DFT results

Compound; Space group; System; Theory; Remark; γ_surf [J m⁻²]
YRhSi2; Cmcm; (101) surface; r²SCAN+rVV10; -; 1.67
KMn2FeO6 (0001); P-31m, No. 162; -; r²SCAN+U; -; 0.32
LuHf3Pt4Sn4 (110); P-43m, No. 215; -; DFT (r2SCAN); -; 1.74
NaInPb2 (111); P4/mmm, No. 123; -; DFT (r2SCAN); -; 0.34
HfTa3Ir4Sn4 (111); P-43m, No. 215; -; DFT (r2SCAN); -; 1.92
PbSe2; I4/mcm; (001) surface; r²SCAN+rVV10; -; 0.45
PtZn4 (151); Cmcm, No. 63; -; DFT (r2SCAN); -; 0.97
PtAg; P-6m2; (10-11) surface; DFT (r2SCAN); -; 1.44
inverse Heusler Fe2CoSi (111); -; -; DFT (r2SCAN); -; 2.56
Cu(CO)(BF4); R3m, No. 160; (01-18) face; r²SCAN+U+rVV10; -; 0.14
NOF3 (trifluoramine oxide); Pnma, No. 62; (101) face; r²SCAN+rVV10; perhaps lowered by a distortion; 0.06
B6TeO12 (10-14); R-3, No. 148; -; DFT (r2SCAN); -; 0.59
Cs2CdGeTe4 (010); C2, No. 5; -; r²SCAN+rVV10; -; 0.17
GaSeCl; Pnnm; (010) surface; r²SCAN+rVV10; -; 0.12
Cs2Rb4Mn2O5 (111); P4_2/mnm, No. 136; -; r²SCAN+U; may be polar; 0.29
Hg3Te2I2 (011); C2, No. 5; -; r²SCAN+rVV10; -; 0.27
Pt2SnO6 (201); C2/m, No. 12; -; DFT (r2SCAN); -; 0.44
KSrNi2H6 (331); Fm-3m, No. 225; -; DFT (r2SCAN); -; 0.66
LiCu2Zn2Al7 (106); P4/mmm, No. 123; -; DFT (r2SCAN); -; 0.82
BaPbZrPoO6; C2/c; (101) surface; DFT (r2SCAN); -; 0.55
Al2(CN2)3 (11-20); R-3c, No. 167; -; DFT (r2SCAN); -; 0.65
LuS (lutetium monosulfide); P-6m2, No. 187; (10-11) face; DFT (r2SCAN); -; 1.09
CuMgS2; R3m; (01-18) surface; DFT (r2SCAN); -; 0.49
ZnB2Se4 (100); I-4, No. 82; -; DFT (PBEsol); -; 0.58
ZrMo2N4 (100); Cc, No. 9; -; DFT (r2SCAN); may be polar; 2.57
CaLa3Rh4O14 (101); Pmma, No. 51; -; DFT (r2SCAN); -; 1.04
VW2Si6 (107); I4/mmm, No. 139; -; DFT (r2SCAN); -; 2.39
BiInS2 (100); P2_1/m, No. 11; -; r²SCAN+rVV10; -; 0.38
Mg3As2 (magnesium arsenide); Fdd2, No. 43; (011) face; r²SCAN+rVV10; -; 0.70
TiMo2ZnC2; P63/mmc; (10-11) surface; DFT (r2SCAN); -; 2.30
perovskite cadmium metastannate (121); -; -; DFT (r2SCAN); -; 1.37
4H-GaN; P63mc; (10-10) surface; DFT (r2SCAN); -; 2.17